compound	symmetry	method	Ti 3d PDOS per atom integrated over occupied states	E<sub>F</sub>-referenced center of mass of the occupied Ti 3d partial DOS [eV]	Co 3d PDOS per atom integrated over occupied states	E<sub>F</sub>-referenced center of mass of the occupied Co 3d partial DOS [eV]	Ga 4s PDOS per atom integrated over occupied states	E<sub>F</sub>-referenced center of mass of the occupied Ga 4s partial DOS [eV]
TiCo4Ga5	P4/mmm	r²SCAN	3.0	-1.46	8.0	-1.79	1.0	-7.59